{"compound": "cubic ruthenium monosilicide (RuSi)", "space_group": "Pm3̄m, no. 221", "system": "W impurity, element-rich limits at μi = μi(pure element) or where a vacancy formation energy reaches zero, other compounds neglected", "method": "PBEsol on r2SCAN geometries", "remark": "the same calculation in r2SCAN missed its lab check; may not be converged with the cell's size; this route is in doubt", "equilibrium activation energy Q for diffusion via Ru vacancies in the Ru-rich limit, measured from its lowest-energy site [eV]": 5.27, "equilibrium activation energy Q for diffusion via Si vacancies in the Ru-rich limit, measured from its lowest-energy site [eV]": 4.63, "equilibrium activation energy Q for diffusion via Ru vacancies in the Si-rich limit, measured from its lowest-energy site [eV]": 4.35, "equilibrium activation energy Q for diffusion via Si vacancies in the Si-rich limit, measured from its lowest-energy site [eV]": 7.39}
{"compound": "cubic RuTi", "space_group": "Pm3̄m, no. 221", "system": "Au impurity, element-rich limits at μi = μi(pure element) or where a vacancy formation energy reaches zero, other compounds neglected", "method": "RPBE on r2SCAN geometries", "remark": "the same calculation in r2SCAN missed its lab check; this route is in doubt", "equilibrium activation energy Q for diffusion via Ru vacancies in the Ru-rich limit, measured from its lowest-energy site [eV]": 6.91, "equilibrium activation energy Q for diffusion via Ru vacancies in the Ti-rich limit, measured from its lowest-energy site [eV]": 4.56}